First-principles data

Compound; Space group; System; Method; Remark; Result; measured
zinc-blende aluminium antimonide; -; -; Boltzmann equation in r2SCAN+rVV10; -; "share of the lattice thermal conductivity that is tunnelling between modes at 300 K by the Boltzmann equation in r2SCAN 1.00 %; ratio of the best direction's lattice thermal conductivity to the worst's at 300 K by the Boltzmann equation in r2SCAN 1.00; lattice thermal conductivity in its worst direction at 300 K by the Boltzmann equation in r2SCAN 56.30 W/(m K); mean width of the phonons, as a share of their frequency, at 300 K by the Boltzmann equation in r2SCAN 0.20 %; mean lattice thermal conductivity at 300 K by the Boltzmann equation in r2SCAN 56.30 W/(m K)"; thermal conductivity 0.57 W/(cm K), or 57 W/(m K) (cubic, 300 K)
LaInO; P4/nmm; -; r2SCAN meta-GGA; -; "shear modulus 15 GPa; Young's modulus 41 GPa"; -
B2 ScRu; Pm-3m; -; G₀W₀@r2SCAN; -; "lifetime of electrons at 2 eV by G0W0 9.7 fs; inelastic mean free path of electrons at 2 eV by G0W0 4.4 nm; inelastic mean free path of electrons at 5 eV by G0W0 1.1 nm; lifetime of holes at 2 eV by G0W0 3.1 fs; inelastic mean free path of holes at 2 eV by G0W0 0.9 nm"; -
BiCuTe2; P3m1; -; HSE06 hybrid DFT; without spin-orbit coupling; calculated band gap 1.06 eV; -
Na2Se2O7; P-1; (100) face; r2SCAN meta-GGA; -; ionization potential 7.98 eV; -
HfZrC; C2/m; -; Ziman's formula (on r2SCAN's electron-phonon coupling, with PBEsol's spin-orbit correction); -; rise of the phonon-limited resistivity with temperature at 300 K 0.399 % per K; -
TiHg; P4/mmm; (110) face; r2SCAN meta-GGA; -; work function 4.06 eV; -
Sr12Mn6O23; P-1; -; r2SCAN+U; -; volume 13.3 Å³ per atom; -
La5B2N6; C2/m; -; r2SCAN meta-GGA; -; energy of formation -1.54 eV per atom; -
Mg2SeS; R-3m; temperature: 900, bands: hse06, carriers: electrons, doping: 19; AMSET without the carriers' screening of phonons (r2SCAN's bands fitted to HSE06's, with spin-orbit coupling); -; "mobility of electrons at 900 K by AMSET 14 cm²/(V s); mobility of electrons at 900 K by AMSET along the second-best axis 14 cm²/(V s); share of polar phonons in the pure crystal's scattering of electrons at 900 K 96 %; rate at which polar phonons scatter electrons in the pure crystal at 900 K 351.2 per ps; mobility with 10¹⁹ electrons per cm³ at 900 K by AMSET 14 cm²/(V s); conductivity with 10¹⁹ electrons per cm³ at 900 K by AMSET 22 S/cm"; -
CaLaMnNbO6; P21; temperature: 300; r2SCAN+U; without scattering by spins; "lattice thermal conductivity in its best direction at 300 K by the Boltzmann equation in r2SCAN+U 2.66 W/(m K); mean lattice thermal conductivity with one isotope of each element at 300 K by the Boltzmann equation in r2SCAN+U 2.48 W/(m K); lattice thermal conductivity along a at 300 K by the Boltzmann equation in r2SCAN+U 2.64 W/(m K); lattice thermal conductivity along b at 300 K by the Boltzmann equation in r2SCAN+U 2.41 W/(m K); lattice thermal conductivity along c at 300 K by the Boltzmann equation in r2SCAN+U 2.38 W/(m K)"; -
AlTi4N3; P63/mmc; double counting: following, bands: r2scan, kelvin: 600, wavelength: 5000; r2SCAN+DMFT at 600 K with no U on the anions, paramagnetic, from the conductivity under 0.5 eV; -; plasma energy of the conductivity under 0.5 eV by DMFT 3.06 eV; -
Hf3Ni3Sb4; I-43d; -; DFT (PBEsol); -; "shear modulus 75 GPa; Young's modulus 191 GPa"; -
Fe4Ti2O9; Cc; -; HSE06 hybrid DFT; -; "highest vibration at Γ, without the longitudinal shift, in HSE06 751 cm⁻¹; scattering efficiency of the strongest Raman line above 50 cm⁻¹ in HSE06 3418.3 10⁻⁹ per cm and steradian; scattering efficiency of all the Raman lines above 50 cm⁻¹, longitudinal ones aside, in HSE06 37765.0 10⁻⁹ per cm and steradian; share of the strongest Raman line in the spectrum's area, in HSE06 9 %; frequency of the strongest Raman line in HSE06 140 cm⁻¹"; -
PrNdSb4; C2/m; wavelength: 633, thickness: 10; r2SCAN, from the optical spectrum; -; plasma energy of the free electrons 3.93 eV; -
Cd3MnTe4; Pmm2; -; r2SCAN meta-GGA; -; "free path beyond which half of the heat is carried at 300 K by the Boltzmann equation in r2SCAN 210.9 nm; share of the heat-carrying phonons' scattering that is by four-phonon collisions at 300 K by the Boltzmann equation in r2SCAN 27.3 %; share of the lattice thermal conductivity in r2SCAN at 300 K that is left in grains of 50 nm 33.2 %"; -